Au$_{3}$O$_{4}$ (P2$_{1}$/c, no. 14), (010)-oriented surface, 13.6 Å thick film
functional: HSE06
DOS within ~0.2 eV of E$_{F}$: 0.460 states/eV per atom

RuSbAs (P21/c), (110) surface, 12.4 Å film
functional: HSE06
computed smallest valence-to-conduction band gap at the same k-point: 0.375 eV

Cu6AlGe (P4/mmm)
functional: LDA
remark: doubtful: it includes the strain energy of another functional's geometry
enthalpy of mixing ΔH$_{mix}$ from the Pm-3m end members Cu$_{3}$Ge and Cu$_{3}$Al: 5.497 meV per atom

GdZnPO (R-3m), (11-20) surface, 7.8 Å film
functional: HSE06
E$_{vac}$ − E$_{CBM}$: 2.37 eV

Sc$_{3}$PdGa$_{2}$, (101)-oriented slab, approximately 9 Å thick, {310} in cubic notation, with aluminum replacing the outermost gallium
functional: HSE06
work function φ: 3.51 eV

FeWO4Cl (P4/nmm)
functional: rVV10
remark: not the ground state
maximum local spin moment: 3.807 μ_B

Mn$_{3}$Ir (Pm-3m, no. 221), (111)-oriented surface, 4.1 Å thick film
functional: rev-vdW-DF2
remark: doubtful: it includes the strain energy of another functional's geometry
specific surface energy: 2.61 J/m^2

La$_{4}$P$_{3}$Sb (Pmmm, no. 47), C dopant on a P site (CP) (site 2 of 2), 1 of 12 replaced
functional: SevenNet-0+D3(BJ) (machine-learned potential)
energy of substitution: 4.45 eV

Sc$_{5}$Ru$_{4}$Ga (P4/mmm, no. 123), neutral Sc vacancy (VSc) (site 2 of 3), 40-atom supercell
functional: r²SCAN
DOS within ~0.4 eV of E$_{F}$: 0.700 states/eV per atom

Co$_{3}$Cu$_{2}$ (R-3m, no. 166), (10-11)-oriented surface, 8.5 Å thick film
functional: PBEsol
total magnetic moment per atom: 1.00 μB per atom

2H-TaSe$_{2}$, Zr dopant on a Ta site (ZrTa), 7.14% Zr doping
functional: rVV10
remark: doubtful: the cells may differ in a second way, such as a distortion that only some of them made, so their differences needn't come from the stated change
DOS within ~0.4 eV of E$_{F}$: 0.654 states/eV per atom

Hf4Sb2AsP (P-3m1), (11-20) surface, 5.7 Å film
functional: PET-OMAD-S (machine-learned potential)
specific surface energy: 1.58 J/m^2

Y$_{8}$As$_{3}$Te$_{4}$S (R-3m, no. 166), Cl dopant on a Te site (ClTe) (site 2 of 2), 25% Cl doping
functional: TM
DOS within ~0.4 eV of E$_{F}$: 0.408 states/eV per atom

Hf$_{3}$TiTe$_{8}$ (R-3m, no. 166)
functional: rVV10
remark: without LO-TO splitting
maximum zone-center phonon frequency (no LO-TO splitting): 200 cm-1

ZrAl$_{2}$Si (I4/mmm, no. 139)
functional: PBEsol
bulk elastic modulus: 119 GPa

Ni$_{7}$PtSi$_{4}$ (I-42m, no. 121)
functional: PET-OMat-S (machine-learned potential)
remark: doubtful
enthalpy of mixing ΔH$_{mix}$ from the I4/mmm end members Pt$_{2}$Si and Ni$_{2}$Si: 0.337 meV per atom